When Ag3 Cl4 Cu1 (P-43m, No. 215) is calculated with revPBE, the energy of formation is -0.5 eV/atom.

When Ga4B2Sb5P (P1) is calculated with DFT-LDA, the energy of formation is 0.1 eV/atom.

We ran DFT-LDA on Al6 Nb1 Ta1 (C2/m, No. 12) (remark: doubtful: it includes the strain energy of another functional's geometry) and found that its energy of formation is -0.4 eV/atom.

We ran AM05 on La1 Li4 Rb1 (P6/mmm, No. 191) and found that its energy of formation is 0.2 eV/atom.